{"compound": "m-O₂Zr", "system": "Co at an interstitial site", "method": "DD-RSH-CAM", "distance between Co and its nearest neighbor O in the +4 charge state [Å]": 1.75, "distance between Co and its nearest neighbor O in the +3 charge state [Å]": 1.82, "distance between Co and its nearest neighbor O in the +2 charge state [Å]": 1.93, "distance between Co and its nearest neighbor O in the +1 charge state [Å]": 1.98, "distance between Co and its nearest neighbor O in the 0 charge state [Å]": 1.95, "distance between Co and its nearest neighbor O in the -1 charge state [Å]": 1.99}